Simulation summary

Sc2MgZnAl2O8 [Imm2] was studied in DFT-PBEsol, where its volume per atom equals 10.7 Å^3/atom.

WMoS2Se2 [Pm] was studied in DFT-PBE (remark: doubtful), where its electron effective mass equals 0.88 m_0.

YMoSe3 [P3m1, #156] was studied in DFT (LDA), where its volume per atom equals 25.3 Å^3/atom.

SnGeSb2Te5 [Cm] was studied in PET-OMat-S (machine-learned potential) (remark: without LO-TO splitting), where its top zone-centre optical mode equals 157 cm⁻¹.

Sr2LaIn [Fm-3m] was studied in r2SCAN+rVV10, where its density of electronic states g(E) within roughly 0.4 eV on either side of the Fermi level equals 1.435 states/eV per atom.

Bismuth incorporated on the germanium sublattice (next to 1 Ge and 3 Sn) in SnGeSi [P3m1, #156] (on 1 of 8 sublattice sites) was studied in PBEsol+D3(BJ) (remark: doubtful), where its density of electronic states g(E) within roughly 0.4 eV on either side of the Fermi level equals 0.164 states/eV per atom.

Within DFT-PBEsol, the (100) facet of orthorhombic lanthanum scandate [Pnma, #62] (thickness t = 8.6 Å) is found to have a CBM depth below vacuum of 2.10 eV.

Within MACE-MPA-0+D3(BJ) (machine-learned potential), RbKCu2O4 [Amm2, #38] (remark: doubtful: it relaxed to a cell whose proportions differ from the given one's by over 8%) is found to have a GH of 16.89 GPa, a Hill-averaged Young's modulus of 44.29 GPa, a ν (Hill average) of 0.311, a polycrystalline longitudinal elastic wave velocity vl of 4.123 km/s, a S-wave velocity of the polycrystalline material of 2.160 km/s and a Debye temperature derived from elastic moduli of 274.0 K.

Within DFT (LDA), the (110) facet of rock-salt rubidium bromide (thickness t = 12.1 Å) is found to have a CBM depth below vacuum of 1.39 eV.

Ga2AlP2As [P3m1, #156] was studied in DFT-r2SCAN, where its lattice parameter a equals 3.910 angstrom, its c-axis length equals 9.582 angstrom, its density ρ equals 3.970 g/cc, its nearest-neighbor distance averaged over all atoms equals 2.377 angstrom and its minimum atomic pair distance r_min equals 2.357 angstrom.

The (11-20) facet of Ga3P2As [P3m1, #156] (thickness t = 5.8 Å) was studied in DFT-r2SCAN (remark: doubtful: it includes the strain energy of another functional's geometry), where its γ_surf equals 0.88 J m-2.

Within DFT-PBE, a neutral lithium-on-titanium antisite defect in Li5TiP3 [P-1, #2] (cell size N_atoms = 36) (remark: doubtful) is found to have a net spin magnetisation per cell of 0.002 μ_B and a maximum local spin moment of 0.000 μ_B.

Within TPSS, the (111) facet of antifluorite lithium sulphide (thickness t = 9.9 Å) (remark: doubtful: it includes the strain energy of another functional's geometry) is found to have a γ_surf of 0.35 J m-2.

Within r2SCAN+rVV10, the (0001) surface of LiFe6Ge4 [R-3m] (19.1 Å film) is found to have a density of electronic states g(E) within roughly 0.2 eV on either side of the Fermi level of 0.458 states/eV per atom, a near-EF spin polarization of -11.60 % and a maximum local spin moment of 2.531 μ_B.

Within DFT-PBEsol, the (110) facet of B2 cesium bromide (thickness t = 9.0 Å) is found to have a CBM depth below vacuum of 1.33 eV.

The (010) facet of Na3ScCl6 [P21/c, #14] (thickness t = 3.6 Å) was studied in DFT-PBE, where its nearest-neighbor distance averaged over all atoms equals 2.497 angstrom, its slab thickness between the outermost nuclei equals 2.817 angstrom and its minimum atomic pair distance r_min equals 2.374 angstrom.